Simulation summary

Calculations on the (0001) surface of magnesium titanium nitride (Mg$_2$Ti$_9$N$_{10}$) (P$\bar{3}$m1, #164) with the study of adsorption in HSE06+D4 (starting from r²SCAN's structures) yield a Cl* adsorption energy ΔE$_{ads}$ (hybrid DFT, HSE06+D4) of -2.34 eV, a HSE06-D4 adsorption energy of OH of -2.21 eV and an E$_{ads}$(Cl) − E$_{ads}$(OH) (HSE06+D4) of -0.13 eV.